* Cd$_3$Hg$_2$S$_2$Te$_3$ [No. 160]: GGA-PBEsol (remark: without LO-TO splitting) top optical phonon 278 cm⁻¹
* ZrRuNiIn [No. 216]: MACE-MPA-0 (machine-learned potential) (remark: without LO-TO splitting) top optical phonon 175 cm⁻¹
* Ba2AuN [R3m]: SevenNet-l3i5 (machine-learned potential) (remark: without LO-TO splitting) top optical phonon 273 cm⁻¹
* AuSnSb$_2$ [No. 122]: PET-MAD-S 1.6 (machine-learned potential) (remark: without LO-TO splitting) top optical phonon 173 cm⁻¹